r²SCAN predicts that tetragonal CrTiCN in P4mm, #99 (remark: doubtful; without LO-TO splitting) has a highest zone-center phonon frequency of 636 cm⁻¹.